Computed values

Task: estimate the spin-polarised G₀W₀@r2SCAN result for the magnesium chromium fluoride MgCrF₆ (space group No. 148) (start: r²SCAN).
Answer: lowest empty d level relative to the conduction band minimum (G0W0 on top of r²SCAN) 0.00 eV

Q: What does spin-polarised G₀W₀@r2SCAN give for spinel CoGa₂O₄ (start: r²SCAN)?
A: The lowest empty d level relative to the conduction band minimum (G0W0 on top of r²SCAN) is 1.42 eV.

Task: estimate the spin-polarised G₀W₀@r2SCAN result for Mg4VO5 (space group I4/m) (start: r²SCAN).
Answer: lowest empty d level relative to the conduction band minimum (G0W0 on top of r²SCAN) 1.60 eV